Simulation summary

DFT (r2SCAN) predicts that MgSc3S4 (I4/mmm) has an interband ε2 (3 eV) of 0.45 and an interband ε2 (5 eV) of 5.6. DFT (r2SCAN) predicts that TiAuSi (Pnma) has an interband ε2 (0.5 eV) of 58, an interband ε2 (0.75 eV) of 23, an interband ε2 (1 eV) of 25, an interband ε2 (1.25 eV) of 20, an interband ε2 (1.5 eV) of 25 and an interband ε2 (2 eV) of 20. DFT (r2SCAN) gives Sc4RuZn3 (P4/mmm) an interband ε2 (0.5 eV) of 18, an interband ε2 (0.75 eV) of 7.1, an interband ε2 (1 eV) of 9.0, an interband ε2 (1.25 eV) of 16, an interband ε2 (1.5 eV) of 18 and an interband ε2 (2 eV) of 15. DFT (r2SCAN) gives TiIrIn (C2/m) an interband ε2 (3 eV) of 15 and an interband ε2 (5 eV) of 13. DFT (r2SCAN) predicts that BaMgPt2Ga (I-4m2) has an interband ε2 (0.5 eV) of 42, an interband ε2 (0.75 eV) of 38, an interband ε2 (1 eV) of 36, an interband ε2 (1.25 eV) of 27, an interband ε2 (1.5 eV) of 21 and an interband ε2 (2 eV) of 12. DFT (r2SCAN) gives Ta12W (R-3m) an interband ε2 (3 eV) of 18 and an interband ε2 (5 eV) of 11. DFT (r2SCAN) gives MnRh2Al3 (P4/mmm) an interband ε2 (3 eV) of 10 and an interband ε2 (5 eV) of 6.1. DFT (r2SCAN) predicts that MgAg3ZnGa (P21/m) has an interband ε2 (0.5 eV) of 140, an interband ε2 (0.75 eV) of 101, an interband ε2 (1 eV) of 63, an interband ε2 (1.25 eV) of 44, an interband ε2 (1.5 eV) of 28 and an interband ε2 (2 eV) of 14. DFT (r2SCAN) predicts that Ba2Pd4Ge3Bi (P-4m2) has an interband ε2 (0.5 eV) of 53, an interband ε2 (0.75 eV) of 47, an interband ε2 (1 eV) of 34, an interband ε2 (1.25 eV) of 27, an interband ε2 (1.5 eV) of 20 and an interband ε2 (2 eV) of 12. DFT (r2SCAN) predicts that Y3Pd4Zn7 (C2/m) has an interband ε2 (0.5 eV) of 105, an interband ε2 (0.75 eV) of 64, an interband ε2 (1 eV) of 45, an interband ε2 (1.25 eV) of 32, an interband ε2 (1.5 eV) of 24 and an interband ε2 (2 eV) of 15. r2SCAN+rVV10 predicts that EuMn2Sb2 (P-3m1) has an interband ε2 (3 eV) of 12 and an interband ε2 (5 eV) of 8.5. DFT (r2SCAN) gives LiBa2Pb6 (Fm-3m) an interband ε2 (3 eV) of 9.9 and an interband ε2 (5 eV) of 4.2. DFT (r2SCAN) gives Mg2NiZn3 (R-3m) an interband ε2 (3 eV) of 16 and an interband ε2 (5 eV) of 4.3. DFT (r2SCAN) gives ZnIn2Ga (R3m) an interband ε2 (0.5 eV) of 65, an interband ε2 (0.75 eV) of 41, an interband ε2 (1 eV) of 38, an interband ε2 (1.25 eV) of 51, an interband ε2 (1.5 eV) of 45 and an interband ε2 (2 eV) of 27. DFT (r2SCAN) predicts that CoRuAlGe (F-43m) has an interband ε2 (0.5 eV) of 26, an interband ε2 (0.75 eV) of 25, an interband ε2 (1 eV) of 26, an interband ε2 (1.25 eV) of 26, an interband ε2 (1.5 eV) of 22 and an interband ε2 (2 eV) of 17. DFT (r2SCAN) gives CaAu3Ge2 (C2/m) an interband ε2 (0.5 eV) of 58, an interband ε2 (0.75 eV) of 46, an interband ε2 (1 eV) of 40, an interband ε2 (1.25 eV) of 27, an interband ε2 (1.5 eV) of 24 and an interband ε2 (2 eV) of 25. r2SCAN+rVV10 predicts that Ta2CTe2 (R-3m) has an interband ε2 (0.5 eV) of 30, an interband ε2 (0.75 eV) of 24, an interband ε2 (1 eV) of 23, an interband ε2 (1.25 eV) of 19, an interband ε2 (1.5 eV) of 21 and an interband ε2 (2 eV) of 9.7. DFT (r2SCAN) predicts that Pd5AgZn4 (P4/mmm) has an interband ε2 (3 eV) of 9.1 and an interband ε2 (5 eV) of 6.4. DFT (r2SCAN) gives Sc3Ir5Si2 (P4/mbm) an interband ε2 (3 eV) of 16 and an interband ε2 (5 eV) of 13. DFT (r2SCAN) gives ordered Cu2In0.5Al0.5 (F-43m) an interband ε2 (3 eV) of 9.7 and an interband ε2 (5 eV) of 6.6. DFT (r2SCAN) predicts that SrCoRuAs2 (I-4m2) has an interband ε2 (3 eV) of 7.0 and an interband ε2 (5 eV) of 8.5. DFT (r2SCAN) gives BiHfGe2O8 (I-4m2) an interband ε2 (3 eV) of 1.4 and an interband ε2 (5 eV) of 1.0. DFT (r2SCAN) predicts that La2MgAu4Zn3 (P-4m2) has an interband ε2 (0.5 eV) of 113, an interband ε2 (0.75 eV) of 53, an interband ε2 (1 eV) of 28, an interband ε2 (1.25 eV) of 21, an interband ε2 (1.5 eV) of 16 and an interband ε2 (2 eV) of 12. DFT (r2SCAN) predicts that Sc2Co3Si4 (Cmce) has an interband ε2 (0.5 eV) of 56, an interband ε2 (0.75 eV) of 41, an interband ε2 (1 eV) of 32, an interband ε2 (1.25 eV) of 28, an interband ε2 (1.5 eV) of 21 and an interband ε2 (2 eV) of 16.